Computed values

Task: estimate the PET-MAD-S 1.6 (machine-learned potential) result for ordered Hg<sub>0.4</sub>Zn<sub>0.6</sub>S in R3m, No. 160.
Answer: shear modulus (Hill average) 22.54 GPa, Young's modulus (Hill average) 60.67 GPa, elastic constant C11 92.77 GPa, elastic constant C12 49.73 GPa, elastic constant C13 45.30 GPa and elastic constant C33 128.3 GPa

Q: What does SevenNet-0 (machine-learned potential) give for CsLiTiF<sub>6</sub> in P312, No. 149?
A: The shear modulus (Hill average) is 10.51 GPa, the Young's modulus (Hill average) is 27.52 GPa, the elastic constant C11 is 42.52 GPa, the elastic constant C12 is 18.57 GPa, the elastic constant C13 is 15.48 GPa and the elastic constant C33 is 33.98 GPa.

Q: What does MACE-MPA-0 (machine-learned potential) give for Nb<sub>3</sub>Pt<sub>4</sub> in I4/mmm, No. 139?
A: The shear modulus (Hill average) is 41.93 GPa, the Young's modulus (Hill average) is 117.5 GPa, the elastic constant C11 is 217.2 GPa, the elastic constant C12 is 213.6 GPa, the elastic constant C13 is 147.0 GPa and the elastic constant C33 is 324.4 GPa.

Task: estimate the EAM (force field) result for Ag2Cu3 in C2/m.
Answer: shear modulus (Hill average) 20.63 GPa, Young's modulus (Hill average) 58.27 GPa, Poisson's ratio (Hill average) 0.412, longitudinal speed of sound in a polycrystal 3.848 km/s, transverse speed of sound in a polycrystal 1.485 km/s and elastic Debye temperature 205.9 K

Task: estimate the PET-OMat-S (machine-learned potential) result for BaLi<sub>3</sub> in Pmmm, No. 47.
Answer: shear modulus (Hill average) 6.92 GPa, Young's modulus (Hill average) 17.07 GPa, Poisson's ratio (Hill average) 0.233, longitudinal speed of sound in a polycrystal 3.058 km/s, transverse speed of sound in a polycrystal 1.805 km/s and elastic Debye temperature 189.8 K

Task: estimate the PET-MAD-S 1.6 (machine-learned potential) result for CsBrCl<sub>2</sub> in R-3m, No. 166.
Answer: shear modulus (Hill average) 6.57 GPa, Young's modulus (Hill average) 16.70 GPa, elastic constant C11 23.65 GPa, elastic constant C12 9.19 GPa, elastic constant C13 2.40 GPa and elastic constant C33 34.00 GPa

Q: What does SevenNet-l3i5 (machine-learned potential) give for NaRuF6 in R-3 (remark: doubtful: it relaxed to a cell whose proportions differ from the given one's by over 8%)?
A: The shear modulus (Hill average) is 6.66 GPa, the Young's modulus (Hill average) is 13.35 GPa, the elastic constant C11 is 11.78 GPa, the elastic constant C12 is -5.62 GPa, the elastic constant C13 is 5.70 GPa and the elastic constant C33 is 22.07 GPa.

Task: estimate the PET-OMAD-S (machine-learned potential) result for RhSn<sub>2</sub> in Fm-3m, No. 225.
Answer: shear modulus (Hill average) 31.56 GPa, Young's modulus (Hill average) 85.75 GPa, elastic constant C11 150.9 GPa, elastic constant C12 76.06 GPa, elastic constant C44 28.17 GPa and Poisson's ratio (Hill average) 0.358

Q: What does PET-OMat-S (machine-learned potential) give for NiPd5In2Sn4 in Immm?
A: The shear modulus (Hill average) is 36.76 GPa, the Young's modulus (Hill average) is 98.35 GPa, the highest zone-centre vibration of the computed cell is 221.8 cm⁻¹, the energy of mixing from Ni3InSn2 and Pd3InSn2 in the P6/mmm structure is 13.70 meV/atom, the Poisson's ratio (Hill average) is 0.338 and the longitudinal speed of sound in a polycrystal is 4.136 km/s.

Task: estimate the PBEsol result for GaAl<sub>2</sub>As<sub>2</sub>Sb in Imm2, No. 44.
Answer: shear modulus (Hill average) 36.44 GPa, Young's modulus (Hill average) 92.02 GPa, Poisson's ratio (Hill average) 0.263, Vickers hardness (empirical estimate) 5.502 GPa and longitudinal speed of sound in a polycrystal 5.063 km/s

Task: estimate the PET-OMat-S (machine-learned potential) result for Pd<sub>5</sub>AgS in P4/mmm, No. 123.
Answer: shear modulus (Hill average) 36.51 GPa, Young's modulus (Hill average) 100.7 GPa, elastic constant C11 178.6 GPa, elastic constant C12 128.7 GPa, elastic constant C13 107.4 GPa and elastic constant C33 200.5 GPa

Task: estimate the PET-OMat-S+D3(BJ) (machine-learned potential) result for Cd<sub>3</sub>Be<sub>2</sub>SeTe<sub>4</sub> in I-4m2, No. 119.
Answer: shear modulus (Hill average) 17.70 GPa, Young's modulus (Hill average) 47.42 GPa, elastic constant C11 77.37 GPa, elastic constant C12 26.35 GPa, elastic constant C13 41.28 GPa and elastic constant C33 71.92 GPa